formula & symmetry & case & functional & remark & result \\
\hline
hexagonal HfTaNi6 & P-6m2 & neutral vacancy on the Ni sublattice (VNi) (site 1 of 2), 24-atom host supercell & r2SCAN-L & - & density of states within about 0.4 eV of the Fermi energy 0.474 states/eV per atom \\
tetragonal CaCoPdGe2 & I-4m2 & - & r²SCAN & - & density of states within about 0.4 eV of the Fermi energy 0.494 states/eV per atom; spin polarization near the Fermi level -3.53 %; largest local magnetic moment (spin contribution) 1.302 Bohr magnetons \\
VMo2Mn3 & P4/mmm & - & r²SCAN & doubtful: the cells may be in different spin or electronic states, so their differences needn't come from the stated change & density of states within about 0.4 eV of the Fermi energy 0.866 states/eV per atom \\
tetragonal NiBi2O6 & P42/mnm & S on the O site (SO) (next to 1 Ni), 1 out of 24 & r²SCAN & - & density of states within about 0.4 eV of the Fermi energy 0.116 states/eV per atom; spin polarization near the Fermi level 12.12 %; net magnetic moment of the simulation cell (spin only) 7.539 Bohr magnetons; largest local magnetic moment (spin contribution) 1.663 Bohr magnetons \\
orthorhombic Y4PtAl3 & Pmm2 & - & r2SCAN+SOC & - & density of states within about 0.4 eV of the Fermi energy 0.759 states/eV per atom \\
MnCuZn6 & P4/mmm & neutral Cu vacancy, 32-atom cell & r2SCAN+rVV10 & - & density of states within about 0.4 eV of the Fermi energy 0.299 states/eV per atom; spin polarization near the Fermi level -27.39 %; net magnetic moment of the simulation cell (spin only) 14.38 Bohr magnetons; largest local magnetic moment (spin contribution) 3.775 Bohr magnetons \\
TiCrN2 & P-3m1 & V substituting for Cr (site 2 of 2), 1 in 12 & r²SCAN & not the ground state; doubtful & density of states within about 0.4 eV of the Fermi energy 0.292 states/eV per atom; spin polarization near the Fermi level -13.55 %; net magnetic moment of the simulation cell (spin only) 27.05 Bohr magnetons; largest local magnetic moment (spin contribution) 2.590 Bohr magnetons \\
LaYP2 & P4/mmm & - & HSE06 & - & density of states within about 0.4 eV of the Fermi energy 0.055 states/eV per atom \\
monoclinic CaYO4 & Cm & - & r²SCAN & doubtful: the average over energy may be far from the value at the Fermi level itself, and can even change the other way & density of states within about 0.4 eV of the Fermi energy 0.887 states/eV per atom \\
cubic NbCr4Ga & F-43m & Si on the Ga site (SiGa), 1 out of 4 & HSE06 & - & density of states within about 0.4 eV of the Fermi energy 0.354 states/eV per atom \\
face-centered cubic gold & - & Ag on a lattice site (AgAu), Ag doping level: 12.5% & HSEsol & - & density of states within about 0.4 eV of the Fermi energy 0.254 states/eV per atom \\
CaLa2Te3 & P-3m1 & - & WC & - & density of states within about 0.4 eV of the Fermi energy 0.475 states/eV per atom \\
trigonal AuCu7Sn8 & P-3m1 & - & r²SCAN & - & density of states within about 0.4 eV of the Fermi energy 0.313 states/eV per atom \\
Ba2Pd6AuB & R-3m & - & rMS-RPBEl & - & density of states within about 0.4 eV of the Fermi energy 0.266 states/eV per atom \\
tetragonal CaYPd6 & P4/mmm & neutral vacancy on the Pd sublattice (VPd) (next to 8 Pd and 4 Y), 32-atom host supercell & r2SCAN+SOC & - & density of states within about 0.4 eV of the Fermi energy 0.603 states/eV per atom \\
cubic IrNi7 & Fm-3m & Ag on the Ni site (AgNi) (next to 2 Ir and 10 Ni), 1 out of 28 & PBEsol & - & density of states within about 0.4 eV of the Fermi energy 1.553 states/eV per atom; spin polarization near the Fermi level -43.34 %; net magnetic moment of the simulation cell (spin only) 17.87 Bohr magnetons; largest local magnetic moment (spin contribution) 0.824 Bohr magnetons \\